First-principles data

1. CoSi [P2_13], cleavage along the (110) plane, B20 structure, interplanar spacing at the cut 0.39 Å, Si termination on each face: r²SCAN (remark: r2SCAN probably overstates the clean faces' magnetism) rigid decohesion energy at an opening of 1.05 Å 3.184 J/m^2, rigid decohesion energy at an opening of 1.4 Å 3.712 J/m^2, rigid decohesion energy at an opening of 1.9 Å 3.996 J/m^2, rigid decohesion energy at an opening of 2.6 Å 4.161 J/m^2, rigid decohesion energy at an opening of 3.6 Å 4.280 J/m^2, unrelaxed cleavage energy at full separation 4.350 J/m^2
2. gas-phase protolysis MoCp2Cl2 + CH3OH → Mo(CH3O)CpCl2 + CpH: ωB97X-D3(BJ) reacting Mo-C bond length in reactant 1 2.22 Å, Mayer bond order of the first reactant's reacting molybdenum–carbon bond 2.61, first reactant's Hirshfeld charge on molybdenum 0.50 e, d(H–O) of the reacting bond in the second reactant 0.96 Å, Mayer bond order of the reacting H-O bond in the second reactant 0.98
3. Ti_6/ML-MoSe2 (ML = monolayer), lowest-lying isomer found, unreacted with the support: rev-vdW-DF2 (remark: the same calculation in r2SCAN+rVV10 missed its lab check; rests on an intact structure that is metastable against reacting with the surface) energy released per atom when isolated adatoms aggregate into the cluster (positive if exothermic) 1.53 eV, adatom detachment energy (one atom, final state an isolated adatom) 2.19 eV, energy per atom above the bulk-metal reference 1.67 eV, per-atom atomisation energy of the adsorbed cluster into gas-phase atoms, leaving the clean slab 3.71 eV, fragmentation energy into adsorbed clusters of 4 and 2 atoms 2.59 eV, fragmentation energy into adsorbed clusters of 3 and 3 atoms 0.95 eV
4. O_i near the a-Al2O3/a-InGaZn4O7 interface, 6.7 Å into the amorphous InGaZn4O7 from interface 1, bonded to 2 O at charge +2, bonded to 1 Ga + 1 In + 2 Zn at charge -2, Fermi level at the VBM of amorphous InGaZn4O7, against O2 molecules: HSE (remark: one site in one model; not checked against measurements) E_f (q = +2) -1.06 eV, E_f (q = +1) -0.15 eV, E_f (q = 0) 0.69 eV, E_f (q = -1) 2.78 eV, E_f (q = -2) 3.77 eV
5. β-Ga2O3 [C2/m], N–Li defect pair (N(O)–Li(Ga)), charge +2, at a 3-fold site of O and a 4-fold site of Ga, C1 symmetry, local vibrational mode: the highest of 3: PBEsol at r²SCAN's lattice (remark: its lab check passed, but had no case like this) vibrational wavenumber in the harmonic approximation using a cell with 80 sites and a single k point 1104 cm⁻¹
6. HfO2(-111) (monoclinic, clean surface), C atom (bonded to 3 H and N; C-N 1.43 Å) of intact adsorbed Ta(NMe2)5, adsorbed at an areal density of 0.76/nm²: HSE06 ΔSCF on r²SCAN+rVV10 geometries (remark: not checked against measurements; partly dissociated, with a bond stretched by over 18%) C 1s BE shift, ref. C bonded to 3 H and N in gaseous Ta(NMe2)5 0.24 eV
7. CdTe, Te-site F (F(Te)), charge -1, C2v symmetry, local vibrational mode: the highest of 2, an asymmetric Cd-F-Cd stretch: r²SCAN harmonic vibrational frequency 346 cm⁻¹, vibrational wavenumber in the harmonic approximation using a cell with 64 sites and a single k point 346 cm⁻¹
8. first transition state encountered when H3PO4 and H3O⁺ jointly cleave the Si-O bond of Si(OSiH3)3-OSiH3 (a cluster representing SiO2) in aqueous solution, 3 further explicit waters, etchant at 1 mol/L, its parts already together, associative path; at this point: Si-O forms and 2 H transfers: ωB97M-V/SMD//B3LYP-D4 bond order (Wiberg) of the Si–O linkage to the departing fragment 0.46, IAO partial charge of the central Si 1.87 e, IAO charge on the leaving O -0.89 e, Wiberg bond index of the forming Si–O bond 0.41
9. the transition state of the gas-phase protolysis Hf(NH2)I3 + NH3 → Hf(NH2)2I2 + HI, singlet path: ωB97X-D3(BJ) d(H–I) of the forming bond 1.67 Å, Mayer bond index for the forming H-I bond 0.81
10. Au(100) slab, initially bare, with F surface coverage of 8.9 atoms per square nanometre, lateral cell area of 1.34 nm²: r²SCAN+rVV10 (remark: a rebuilt layer, which a real surface needn't reach; this method missed its lab check on level shifts) vacuum level relative to the Fermi level 6.74 eV, work-function difference, modified minus unmodified surface 1.62 eV
11. (Ca, Ti) co-doped layered hexagonal AlN with 8.33% Ca and 8.33% Ti on the cation sites, layers held flat, epitaxially strained to the (0001) plane of the wurtzite phase at +1% biaxial strain, single Al40Ca4Ti4N48 SQS: HSE06 on r²SCAN+rVV10 geometries (remark: this method missed its lab check) calculated bandgap energy (counting any defect levels) 2.1 eV
12. rutile SnO2 [P42/mnm], Ga on Sn's site next to Nb on Sn's site, charge +1, spin 1/2, about Cs symmetry, nucleus: Ga with 5 O at 1.91 to 2.17 Å, part of the defect, 2.17 Å from the atom with the most spin: HSE ⁶⁹Ga nuclear quadrupole coupling eQV_zz/h 27.6 MHz, asymmetry parameter η 0.44, site spin magnetisation (Voronoi-cell integration) -0.007 electrons, PAW-sphere s spin population of the atom -0.002 electrons, spin-up minus spin-down p occupation in the atom's PAW sphere -0.004 electrons, d-projected spin magnetization within the atom's PAW sphere -0.002 electrons